Computed values

(001)-oriented polar orthorhombic ZrO2 (space group Pca2_1) between short-circuited titanium-terminated TiN(111) electrodes, 8 cation planes thick, rock-salt TiN strained to fit the film, abrupt single-domain model, polarization counted from cubic fluorite, with 1/2 O removed and 1/2 N added for each outermost cation at its top interface, polarized toward the top interface | spin-polarized r2SCAN+rVV10 on geometries relaxed without spin (remark: not checked against measurements; includes any change in the interface's reconstruction) | energy change from the stoichiometric interface (relative to O2 and N2 at 0 K, uncorrected): 1.72 eV per O replaced
a shorted capacitor of polar (Pca21) Hf0.5Zr0.5O2 (001) between O-ended RuO2(100) electrodes, 8 cation planes thick, ordered alloy, rutile RuO2 strained to fit the film, abrupt single-domain model, polarization counted from cubic fluorite, with 1/2 O removed and 1/2 F added for each outermost cation at its top interface, polarized away from the top interface | RPBE on r2SCAN+rVV10 geometries (remark: not checked against measurements; an energy is sensitive to spin; the reference film became distorted at an interface; includes any change in the interface's reconstruction) | energy change from the stoichiometric interface (relative to O2 and F2 at 0 K, uncorrected): -1.72 eV per O replaced
(001)-oriented polar orthorhombic HfO2 (space group Pca2_1) between short-circuited titanium-terminated TiN(111) electrodes, 8 cation planes thick, rock-salt TiN strained to fit the film, abrupt single-domain model, polarization counted from cubic fluorite, with 1/2 O removed and 1/2 N added for each outermost cation at its top interface, polarized toward the top interface | LDA on r2SCAN+rVV10 geometries (remark: not checked against measurements; includes any change in the interface's reconstruction) | energy change from the stoichiometric interface (relative to O2 and N2 at 0 K, uncorrected): 1.62 eV per O replaced
MFM capacitor at V = 0 (film: Pca21 HfO2 (111), both electrodes: Ru (0001)), 6 cation planes thick, hcp Ru strained to fit the film, abrupt single-domain model, polarization counted from cubic fluorite, with 1/2 O removed and 1/2 N added for each outermost cation at its top interface, polarized toward the top interface | PBEsol on r2SCAN+rVV10 geometries (remark: not checked against measurements; includes any change in the interface's reconstruction) | energy change from the stoichiometric interface (relative to O2 and N2 at 0 K, uncorrected): 1.76 eV per O replaced